DFT results

[DFT-r2SCAN] amorphous In-Zn oxide (In:Zn = 1:2), nearest metal to an H on metal at an O vacancy holding one H (charge -1; with two electrons trapped on metals) (remark: such values missed their lab check; a learned potential made the glass; most sites may ionize in a larger cell; some sites include a lasting rearrangement of the glass; most sites are probably less stable than at charge +1): zinc-67 quadrupolar coupling magnitude C_Q averaged across 23 sites where the atom is zinc = 16.4 MHz, smallest absolute ⁶⁷Zn quadrupole coupling constant C_Q among 23 sites occupied by Zn = 8.7 MHz, greatest magnitude of C_Q = e²qQ/h for ⁶⁷Zn among 23 sites where the species is Zn = 24.1 MHz, spread (1 s.d.) in the absolute value of the nuclear quadrupole coupling constant C_Q of ⁶⁷Zn among 23 sites where the atom is zinc = 4.1 MHz, average absolute quadrupolar coupling constant C_Q of Zn-67, 17 sites bonded to 3 O and 1 H = 17.4 MHz, average absolute quadrupolar coupling constant C_Q of Zn-67, 6 sites bonded to 4 O and 1 H = 13.6 MHz